Simulation summary

ordered Hg0.5Zn0.5Se in I-42d, Bi incorporated on the Hg sublattice, 1 in 10 / mBEEF (remark: doubtful: it includes the strain energy of another functional's geometry) / substitutional energy 1.31 eV